In1 Pt2 (Fm-3m) (pressure: 15 GPa) was studied in HSE06, where its V/N equals 17.8 Å³ per atom.
Hg5 Pb1 Se6 (C2/m) (using the PbSn5Se6 cell parameters) was studied in PBEsol, where its mean NN distance equals 2.714 angstrom and its mean Hg-site bond distance (CN = 6) equals 2.981 angstrom.
Ru1 Se6 Sr3 (R-3c) was studied in AM05 (remark: doubtful: it includes the strain energy of another functional's geometry), where its formation energy from the elements equals -1.15 eV per atom.
Mn2 S4 Ti1 (Cm) was studied in r²SCAN, where its formation energy from the elements equals -1.23 eV per atom.